- Ti_Ga with added H near the a-HfO₂/a-InGa₃Zn₂O₈ interface, 3.0 Å into the amorphous InGa3Zn2O8 from interface 1: DFT-r2SCAN (remark: one site in one model; shallow levels aren't counted; includes a wider rearrangement of the stack) only stable charge state within the gap of amorphous InGa₃Zn₂O₈ 2 e
- oxygen vacancy near the a-Al₂O₃/a-InGa₃Zn₂O₈ interface, 1.1 Å into the amorphous InGa3Zn2O8 from interface 1, at a site bonded to 2 Ga + 1 In: TASK (remark: one site in one model; shallow levels aren't counted; a lower structure may be missing) only stable charge state within the gap of amorphous InGa₃Zn₂O₈ 2 e